Compound  System  Method  Mean Bader charge on Zn atoms [e]  Mean Bader charge on Mg atoms [e]  Mean Bader charge on O atoms [e]
layered hexagonal (held flat) ZnO with Mg on 16.7% of the cation sites  clamped to the wurtzite phase's (0001) plane at -3% biaxial strain, one quasi-random Zn40Mg8O48 cell  r²SCAN+rVV10  1.26  1.74  -1.34